First-principles data

formula & symmetry & theory & surface energy [J/m²] \\
\hline
RuB$_3$ (20$\bar{2}$1) surface & #187 & r²SCAN & 2.27 \\